Ir3Ni (Pmmm, no. 47) was studied in PBEsol, where its transverse speed of sound in a polycrystal equals 3.061 km/s and its elastic Debye temperature equals 429.0 K.